First-principles data

## B1 cadmium sulfide
DFT (PBEsol) results
remark: doubtful: the gap is so narrow that the bands may be crossed or inverted
calculated direct band gap: 1.771 eV
measured: CdS (wurtzite, P63mc): band gap 2.42 eV (at Γ)